Simulation summary

crystal	symmetry	case	theory	result	experimental value
MgK2SiTeSe3	Cm	-	DFT (r2SCAN)	onset of strong absorption (10 per μm) 3.599 eV; reflectance at 589 nm 16.87 %; refractive index at 589 nm 2.394; extinction coefficient at 589 nm 0.000; refractive index at 193 nm 2.220; extinction coefficient at 193 nm 1.821	-
MoSe2	P-6m2	at 1.5 GPa	revTPSS	onset of strong absorption (10 per μm) 1.809 eV; reflectance at 589 nm 43.85 %; refractive index at 589 nm 4.765; extinction coefficient at 589 nm 0.843; refractive index at 193 nm 1.381; extinction coefficient at 193 nm 2.397	MoSe2 (2H, P63/mmc) at ambient pressure: refractive index = 4.83 (at 750 nm, Kramers-Kronig reflectivity)
LaCu2BiO2Se2	Cmm2	-	M05	onset of strong absorption (10 per μm) 3.439 eV; reflectance at 589 nm 22.95 %; refractive index at 589 nm 2.839; extinction coefficient at 589 nm 0.000; refractive index at 193 nm 2.740; extinction coefficient at 193 nm 1.140	-
YLiO2	P63/mmc	-	hybrid DFT (HSE06)	onset of strong absorption (10 per μm) 5.850 eV; reflectance at 589 nm 7.244 %; refractive index at 589 nm 1.736; extinction coefficient at 589 nm 0.000; refractive index at 193 nm 2.135; extinction coefficient at 193 nm 0.500	-
Ba2Li2STeF2	P4mm	-	r2SCAN+rVV10	onset of strong absorption (10 per μm) 4.239 eV; reflectance at 589 nm 13.70 %; refractive index at 589 nm 2.175; extinction coefficient at 589 nm 0.000; refractive index at 193 nm 1.897; extinction coefficient at 193 nm 1.509	-
rhombohedral double perovskite Ba2BiSbO6	-	-	DFT (PBEsol)	onset of strong absorption (10 per μm) 2.738 eV; reflectance at 589 nm 20.04 %; refractive index at 589 nm 2.621; extinction coefficient at 589 nm 0.000; refractive index at 193 nm 2.213; extinction coefficient at 193 nm 1.111	-
MgCdSe2	Amm2	-	DD-r2SCANH	onset of strong absorption (10 per μm) 3.993 eV; reflectance at 589 nm 14.78 %; refractive index at 589 nm 2.249; extinction coefficient at 589 nm 0.000; refractive index at 193 nm 2.640; extinction coefficient at 193 nm 1.194	-
Fr3RbBrCl3	Amm2	-	mBEEF	onset of strong absorption (10 per μm) 5.990 eV; reflectance at 589 nm 5.290 %; refractive index at 589 nm 1.597; extinction coefficient at 589 nm 0.000; refractive index at 193 nm 1.930; extinction coefficient at 193 nm 0.227	-
Ag2GeSSe2	Cmc21	-	DFT (r2SCAN)	onset of strong absorption (10 per μm) 1.551 eV; reflectance at 589 nm 26.43 %; refractive index at 589 nm 2.977; extinction coefficient at 589 nm 0.608; refractive index at 193 nm 2.039; extinction coefficient at 193 nm 1.555	-
La2AlGaO6	R-3	-	TASK	onset of strong absorption (10 per μm) 5.999 eV; reflectance at 589 nm 10.92 %; refractive index at 589 nm 1.987; extinction coefficient at 589 nm 0.000; refractive index at 193 nm 2.577; extinction coefficient at 193 nm 0.381	-
ZnGeP2	Pmm2	-	sX-LDA	onset of strong absorption (10 per μm) 2.044 eV; reflectance at 589 nm 32.14 %; refractive index at 589 nm 3.542; extinction coefficient at 589 nm 0.500; refractive index at 193 nm 1.636; extinction coefficient at 193 nm 2.821	ZnGeP2 (chalcopyrite, I-42d): refractive index = 3.09
HgBrI	Cmc21	-	SG4	onset of strong absorption (10 per μm) 2.954 eV; reflectance at 589 nm 17.25 %; refractive index at 589 nm 2.421; extinction coefficient at 589 nm 0.000; refractive index at 193 nm 1.567; extinction coefficient at 193 nm 1.732	-
CsPbI3	Cmcm	+1.6% biaxial strain in the (001) plane	hybrid DFT (HSE06)	onset of strong absorption (10 per μm) 3.367 eV; reflectance at 589 nm 15.20 %; refractive index at 589 nm 2.278; extinction coefficient at 589 nm 0.000; refractive index at 193 nm 1.457; extinction coefficient at 193 nm 0.522	unstrained CsPbI3 (phase not stated): refractive index = 2.46 (at 435 nm)
LiAgCrO4	I-4	-	WC	onset of strong absorption (10 per μm) 2.151 eV; reflectance at 589 nm 24.80 %; refractive index at 589 nm 2.931; extinction coefficient at 589 nm 0.370; refractive index at 193 nm 2.041; extinction coefficient at 193 nm 0.892	-
CaSnC2O6	R-3	-	TM	onset of strong absorption (10 per μm) 3.650 eV; reflectance at 589 nm 12.11 %; refractive index at 589 nm 2.068; extinction coefficient at 589 nm 0.000; refractive index at 193 nm 2.200; extinction coefficient at 193 nm 0.777	-
LiBiO2	P63/mmc	-	DFT (r2SCAN)	onset of strong absorption (10 per μm) 2.873 eV; reflectance at 589 nm 17.77 %; refractive index at 589 nm 2.458; extinction coefficient at 589 nm 0.000; refractive index at 193 nm 1.619; extinction coefficient at 193 nm 1.531	-
zinc-blende MgSe	F-43m	+1.5% biaxial strain in the (001) plane	DSH	onset of strong absorption (10 per μm) 5.311 eV; reflectance at 589 nm 11.76 %; refractive index at 589 nm 2.044; extinction coefficient at 589 nm 0.000; refractive index at 193 nm 3.312; extinction coefficient at 193 nm 0.861	unstrained MgSe (phase not stated): refractive index = 2.42 (at 589 nm)
VAsO5	P4/nmm	on the lattice of VPO5	DD-RSH-CAM	onset of strong absorption (10 per μm) 5.899 eV; reflectance at 589 nm 10.47 %; refractive index at 589 nm 1.957; extinction coefficient at 589 nm 0.000; refractive index at 193 nm 2.657; extinction coefficient at 193 nm 0.274	-
orthorhombic GeS	Pnma	-	HLE16	onset of strong absorption (10 per μm) 2.480 eV; reflectance at 589 nm 31.64 %; refractive index at 589 nm 3.572; refractive index at 193 nm 1.596; extinction coefficient at 193 nm 2.597	refractive index = 3.5 (single crystal, 298 K, zero-frequency limit, electronic part only)
NaLiHfTeO6	R3	-	hybrid DFT (HSE06)	onset of strong absorption (10 per μm) 5.842 eV; reflectance at 589 nm 7.563 %; refractive index at 589 nm 1.759; extinction coefficient at 589 nm 0.000; refractive index at 193 nm 2.066; extinction coefficient at 193 nm 0.552	-
LaCuS2	P63/mmc	-	DFT (r2SCAN)	onset of strong absorption (10 per μm) 2.881 eV; reflectance at 589 nm 18.81 %; refractive index at 589 nm 2.532; extinction coefficient at 589 nm 0.000; refractive index at 193 nm 2.038; extinction coefficient at 193 nm 1.577	-
CdSnBr6	R-3	-	DFT (r2SCAN)	onset of strong absorption (10 per μm) 2.232 eV; reflectance at 589 nm 20.10 %; refractive index at 589 nm 2.572; extinction coefficient at 589 nm 0.343; refractive index at 193 nm 2.085; extinction coefficient at 193 nm 1.022	-
ScSnIO6	P312	-	DFT (LDA)	onset of strong absorption (10 per μm) 2.075 eV; reflectance at 589 nm 26.82 %; refractive index at 589 nm 3.056; extinction coefficient at 589 nm 0.504; refractive index at 193 nm 1.991; extinction coefficient at 193 nm 2.027	-
CuGaO2	Pna21	-0.8% uniaxial strain along [001]	DFT (PBEsol)	onset of strong absorption (10 per μm) 1.906 eV; reflectance at 589 nm 19.80 %; refractive index at 589 nm 2.428; extinction coefficient at 589 nm 0.599; refractive index at 193 nm 1.853; extinction coefficient at 193 nm 0.792	-
Ti4Co3IrBi4	P-43m	-	GW (G₀W₀@HSE06)	onset of strong absorption (10 per μm) 2.265 eV; reflectance at 589 nm 48.78 %; refractive index at 589 nm 5.628; extinction coefficient at 589 nm 0.139; refractive index at 193 nm 1.686; extinction coefficient at 193 nm 2.587	-
BaSc2Te4O12	P-1	-3.6% uniaxial strain along [100], other dimensions held	hybrid DFT (HSE06)	onset of strong absorption (10 per μm) 5.026 eV; reflectance at 589 nm 10.70 %; refractive index at 589 nm 1.972; extinction coefficient at 589 nm 0.000; refractive index at 193 nm 2.461; extinction coefficient at 193 nm 0.831	-
SiSSe	P21/c	-	r2SCAN+D3(BJ)	onset of strong absorption (10 per μm) 3.818 eV; reflectance at 589 nm 17.90 %; refractive index at 589 nm 2.467; extinction coefficient at 589 nm 0.000; refractive index at 193 nm 2.489; extinction coefficient at 193 nm 1.591	-
Mg2Zn2S2TeSe	Pm	on the lattice of Mg2Cd2S2TeSe	DFT (PBEsol)	onset of strong absorption (10 per μm) 2.936 eV; reflectance at 589 nm 22.34 %; refractive index at 589 nm 2.776; extinction coefficient at 589 nm 0.204; refractive index at 193 nm 2.012; extinction coefficient at 193 nm 1.899	-
Fr4AuBr3	Cmmm	-	SCAN0	onset of strong absorption (10 per μm) 4.939 eV; reflectance at 589 nm 6.885 %; refractive index at 589 nm 1.712; extinction coefficient at 589 nm 0.000; refractive index at 193 nm 1.712; extinction coefficient at 193 nm 0.610	-
GaAlSTeSe	P1	-1.5% biaxial strain in the (100) plane, other dimensions held	DFT (r2SCAN)	onset of strong absorption (10 per μm) 2.931 eV; reflectance at 589 nm 23.52 %; refractive index at 589 nm 2.883; extinction coefficient at 589 nm 0.000; refractive index at 193 nm 1.998; extinction coefficient at 193 nm 2.255	-
CaBi2ZrO6	R3	at 8 GPa	hybrid DFT (HSE06)	onset of strong absorption (10 per μm) 4.423 eV; reflectance at 589 nm 14.75 %; refractive index at 589 nm 2.247; extinction coefficient at 589 nm 0.000; refractive index at 193 nm 2.899; extinction coefficient at 193 nm 1.067	-
chalcopyrite MgSiAs2	-	-	WC	onset of strong absorption (10 per μm) 2.162 eV; reflectance at 589 nm 40.34 %; refractive index at 589 nm 4.458; extinction coefficient at 589 nm 0.317; refractive index at 193 nm 1.295; extinction coefficient at 193 nm 2.546	-